{"compound": "cubic Ge", "space_group": "Fd-3m, #227", "system": "copper replacing germanium at the Shockley partial of 90° character, Burgers vector 1/6⟨112⟩, line along ⟨110⟩, glide plane (111), core structure: glide set, with the single-period reconstruction, one defect per 16.1 Å of line", "method": "r2SCAN meta-GGA", "d_min(Cu–X) in bulk, X = any neighboring atom, charge state -2 [Å]": 2.30, "Löwdin partial charge of Cu in the bulk for the -2 charge state [e]": 0.80, "Hirshfeld-projected atomic moment of copper in the bulk for defect charge -2 [μB]": 0.14}
{"compound": "tetragonal Ta4N3", "space_group": "I4/mmm, #139", "system": "interstitial lithium (Li_i) diffusion, NaCl-derived structure with ordered structural vacancies", "method": "r2SCAN meta-GGA", "Bader charge on Li at the saddle point [e]": 0.80, "Li magnetic moment at the saddle point [μB]": 0, "transition-state relaxation volume [Å3]": 9.8, "shortest Li–N separation in the transition-state geometry [Å]": 1.71, "shortest Li–Ta separation in the transition-state geometry [Å]": 2.06}
{"compound": "reaction Ru(Cp)* → Ru* + (Cp)* on Al/Ru-terminated RuAl(110)", "method": "optB88-vdW//rev-vdW-DF2", "remark": "this method puts whole depositions too far uphill", "ΔE_r (each adsorbed species calculated separately) [eV]": 0.98}
{"compound": "reaction Ir(MeCp)(chd)* → Ir(cyclo[C(CH2)CHCHCHCH])(chd)* + H* on Ir(211) precovered with 5.5 H per nm²", "system": "1.82 nm² cell, chd: 1,3-cyclohexadiene", "method": "rev-vdW-DF2", "TS C···H distance (bond cleavage) [Å]": 1.46, "magnitude of the TS imaginary frequency with the slab atoms held fixed [cm-1]": 743, "Bader charge on the adsorbate in the transition state (net) [e]": -0.22, "ZPE correction to E_a,fwd [eV]": -0.17}